[DFT (PBEsol)] RuCu3Ni5 in Imm2: B_0 = 213 GPa
[HSE06 hybrid DFT] AuBiAs in P213, (001) surface, 6.6 Å film (remark: doubtful: this k-mesh is coarse for a metal): E_vac − E_CBM = 4.4 eV
[HSE06 hybrid DFT] Hf4IrAs in P4/mcc, Ga substituting for As, 1 in 4: DOS near E_F (about ±0.4 eV) = 0.721 states/eV per atom
[PBEsol+DMFT] VS2N3Br2 in P-1: largest screened d-shell local moment in the paramagnetic phase = 0.000 μB, largest instantaneous d-shell moment m_inst = 1.609 μB
[DFT (PBEsol)] CoMnS3(010) slab in P21/m, 8.2 Å thick film (remark: doubtful): WF = 5.4 eV
[HSE06 hybrid DFT] scheelite-type ZrGeO4, vanadium-for-Ge substitution, 1/8 substitution (remark: doubtful: it includes the strain energy of another functional's geometry): energy of substitution = -2.5 eV
[HSE06 hybrid DFT] InGaAl4Sb6 in Pm, point defect Pb_In, 1/4 substitution: calculated largest E_g near the Fermi energy = 0.769 eV, calculated HOMO-LUMO energy gap ΔE_HL = 0.000 eV
[r2SCAN meta-GGA] InAs(001) slab in P42/mnm, 4.3 Å thick film: calculated energy gap = 1.9 eV; vs experimental value: bulk InAs (phase not stated): band gap 0.36 eV (direct, approximate value)
[HSE06 hybrid DFT] MgMnIn4Se7S in Cm: magnetization M = 0.4 μB/atom
[HSE06 hybrid DFT] MgHg2Te3 in Imm2: formation enthalpy = -0.5 eV atom⁻¹
[DFT-LDA] AuAsO4(100) slab in I-4, 12.1 Å thick film: ionisation energy = 8.1 eV
[HSE06 hybrid DFT] RhPdNiAl in F-43m, point defect Pd_Al⁰, relative to the pure elements, supercell of 32 atoms (remark: doubtful: it includes the strain energy of another functional's geometry): formation energy E_f = 0.2 eV
[SevenNet-l3i5 (machine-learned potential)] MgLaNiAl in Cmc21, (110) surface, 7.9 Å film: surface formation energy = 0.9 J/m²
[HSE06 hybrid DFT] CdO in P63/m, (10-10) surface, 12.3 Å film: calculated E_g^dir = 1.750 eV; vs experimental value: bulk CdO (Fm-3m): smallest direct gap 2.35 eV (295 K)
[DFT (PBEsol)] AgGaO2(100) slab in Pna21, 8.2 Å thick film: ionisation energy = 5.7 eV
[DFT (PBEsol)] VMo2S4 in P-1, point defect Cr_Mo, 1/8 substitution (remark: doubtful: the cells may differ in a second way, such as a distortion that only some of them made, so their differences needn't come from the stated change): DOS near E_F (about ±0.4 eV) = 0.527 states/eV per atom, largest single-site spin moment (m_max) = 1.385 μB